Computed values

Formula  System  Theory  Distance of closest approach between Na and S atoms [angstrom]
one Na atom on free-standing monolayer 1H-MoS2 with two S vacancies, one in each face and as close as they can be  where it lands  r2SCAN+rVV10  3.17